According to r2SCAN, AlScCu2O4 [C2/m] (under uniaxial strain of +1% in the [010] direction) has a first-shell Cu bond distance (max.) of 1.847 Å and a mean lateral strain ε_lat of -0.194 %.
At the PBE level, CuFeRe2 [Pmm2] (under uniaxial strain of -2.4% in the [001] direction) shows a first-shell Cu bond distance (max.) of 2.704 Å and a mean lateral strain ε_lat of 0.766 %.
According to PBE, CuCoSi2 [Pmn2_1] (under biaxial strain of -2.25% in the (100) plane) has a first-shell Cu bond distance (max.) of 2.702 Å.
According to r2SCAN, SnInCuO4 [Pmc2_1] (under 7.5 GPa pressure) has a first-shell Cu bond distance (max.) of 2.245 Å and a ΔV/V of -5.058 %.